## Ca₃AsP (space group P2₁/c)
r2SCAN+rVV10 results
cell volume per atom: 26.4 Å³ per atom

## monoclinic HfO2 (space group P21/c), interstitial Fe
the study of a defect (r2SCAN, against HSE06's band edges) results
defect formation energy E_f (E_F at midgap, most favorable chemical potentials): 2.51 eV
interstitial formation energy at mid-gap (elemental reference): 2.51 eV

## AlCa₂O₃I (space group P4/nmm)
DFT-HSE06 results
calculated electronic band gap: 4.09 eV

## V₅MgO₁₀ (space group P1̄)
DFT-r2SCAN results
shear modulus of elasticity: 88 GPa
Young's modulus E: 229 GPa

## Zn₂HgSe₃ (space group Cc), Cu substitutional on Hg (CuHg)
r2SCAN+rVV10, against HSE06's band edges results
acceptor charge transition level referenced to the VBM: 0.72 eV
energy separation between the deepest defect level and the nearest band edge: 0.72 eV

## PdRb₂Se₂ (space group Immm)
r2SCAN+rVV10 results
mass density: 5.02 g/cc
formation energy ΔE_cp relative to the most competing phases: -53 meV/atom
crystal binding energy relative to isolated atoms: 3.35 eV atom⁻¹

## CuHf₂Si₄ (space group Cmcm)
DFT-r2SCAN results
shear modulus of elasticity: 100 GPa
Young's modulus E: 242 GPa

## Rb₅O₂ (space group C2/c)
r2SCAN+rVV10 results
shear modulus of elasticity: 3 GPa
Young's modulus E: 7 GPa